Simulation summary

Task: estimate the r2SCAN result for the polar Pca2₁ phase of HfO2 with 3.12 cat.% Al and H on 1.56% of anion sites (zero external stress, random alloy modelled by one Hf31AlO63H SQS) (remark: not checked against measurements).
Answer: ⟨ε∞⟩ 4.69

Q: What does r²SCAN+rVV10 give for Hf0.5Zr0.5O2:Y,Mo (12.5 and 6.25 cat%, respectively) in the monoclinic P21/c phase (zero external stress, random alloy modelled by one Hf13Zr13Y4Mo2O64 SQS) (remark: not checked against measurements)?
A: The ⟨ε∞⟩ is 4.90.

Task: estimate the PBEsol result for tetragonal HfO2:Sr,Nb (P42/nmc, 6.25% Sr and 12.5% Nb relative to all cations) (zero external stress, random alloy modelled by one Hf26Nb4Sr2O64 SQS) (remark: not checked against measurements; the tetragonal cell is distorted, and is tetragonal only on average).
Answer: ⟨ε∞⟩ 5.21

Q: What does r2SCAN give for HfO2:Si,Ti (6.25 and 6.25 cat%, respectively) in the monoclinic P21/c phase (zero external stress, random alloy modelled by one Hf28Si2Ti2O64 SQS) (remark: not checked against measurements; a more distorted form of the stress-free monoclinic phase is lower)?
A: The ⟨ε∞⟩ is 4.60.

Q: What does LDA give for monoclinic (P21/c) ZrO2 with Ce on 12.5% of the cation sites, with the dopants filling adjacent cation planes in turn, normal to the polar phase's a axis (stress-free, Zr28Ce4O64 cell) (remark: not checked against measurements)?
A: The ⟨ε∞⟩ is 5.59.

Task: estimate the PBEsol result for polar orthorhombic (Pca21) Hf0.75Zr0.25O2 with Ge on 3.12% of the cation sites (stress-free, one quasi-random Hf23Zr8GeO64 cell) (remark: not checked against measurements).
Answer: ⟨ε∞⟩ 5.22

Q: What does LDA give for tetragonal (P42/nmc) Hf0.5Zr0.5O2 with N on 3.12% of the anion sites and compensating vacancies on 1.56% of the O sites (clamped to the polar phase's (111) plane at 0% biaxial strain, in its own lowest orientation, one quasi-random Hf16Zr16O61N2 cell) (remark: not checked against measurements)?
A: The ⟨ε∞⟩ is 5.51.

Task: estimate the PBEsol result for HfO2:Sc,Mo (12.5 and 6.25 cat%, respectively) in the monoclinic P21/c phase (zero external stress, random alloy modelled by one Hf26Sc4Mo2O64 SQS) (remark: not checked against measurements).
Answer: ⟨ε∞⟩ 5.29